{"compound": "HfTi₂O₆", "space_group": "C2", "method": "HSE06", "remark": "doubtful: it includes the strain energy of another functional's geometry", "energy of mixing from HfO2 and TiO2 in the C2/m structure [meV/atom]": 18.84}